- NiPtTe4 [P2/m]: r²SCAN+rVV10 ħω_p (intraband, unscreened) 4.07 eV, smallest principal value of unscreened ħω_p 3.86 eV, lowest volume plasmon energy Ep 18.69 eV, −ε′/ε″ (633 nm) 0.44, solar absorptance αs (opaque) 35 %, daylight transmittance of a 10 nm film 21 %
- Li2CdGe [Fm-3m]: DFT-r2SCAN heat of formation -0.25 eV/atom
- Nd3GaO6 [Cmc21, No. 36]: DFT-r2SCAN electron effective mass m* 0.51 m_0
- HfMoAl6 [P4/mmm, No. 123]: DFT-r2SCAN average interband contribution to Im(ε) in the 800–2500 nm range 19
- Nb6SbTe [Pm-3, No. 200]: DFT-r2SCAN reflectivity for light of wavelength 450 nm 57 %, reflectivity for light of wavelength 550 nm 61 %, reflectivity for light of wavelength 633 nm 60 %, reflectivity for light of wavelength 650 nm 59 %
- emplectite (BiCuS2): r²SCAN+rVV10 valence-band separation Ev1 − Ev2 0.00 eV
- PdSn4 [P4/nbm]: DFT-r2SCAN unscreened plasma frequency 5.32 eV, Fermi velocity vF (rms) 8.10 ×10⁵ m/s, ρλ 15.1 ×10⁻¹⁶ Ω m², minimum unscreened plasma frequency 5.30 eV, ħω_p (max) 5.38 eV, ρλ along the most favorable axis 14.2 ×10⁻¹⁶ Ω m²
- YGeSi [Cmcm, No. 63]: DFT-r2SCAN width of the hyperbolic region 0.00 eV, average interband contribution to Im(ε) in the 800–2500 nm range 26
- ScTeCl [Pmmn, No. 59]: r²SCAN + spin-orbit coupling r2SCAN band gap with spin-orbit coupling 0.59 eV
- RaBi2F8 [C2/m, No. 12]: DFT-r2SCAN electron effective mass m* 1.10 m_0
- Sr2Cu2Ga [C2/c]: DFT-r2SCAN cell volume per atom 24.1 Å³ per atom
- NiV3(PO4)4 [Pm, No. 6]: r²SCAN+U electron effective mass m* 5.50 m_0